Simulation summary

With r²SCAN on r²SCAN+rVV10 geometries, we obtain for an N atom (bonded to 2 C and Sn; one of 3 alike) of intact adsorbed Sn(NMe2)4 on a-Si₃N₄ with 4.3 NH₂/nm² and 4.3 NH/nm² (areal coverage of 0.86 per square nanometer) (remark: one small patch, and a learned potential made the glass; the surface is metastable, as it has a lower form; partly dissociated, with a bond stretched by over 18%; a bond of the surface opens) a net Bader charge of the nitrogen atom in the ground state of -1.28 e, a N Bader charge (core-hole state, incl. hole charge) of -1.19 e, a screening electrons gained by the adsorbate with the core hole (Bader count, which overstates charge transfer) of 0.14 and a spread of the N 1s initial-state shifts across like atoms (highest minus lowest) of 0.20 eV.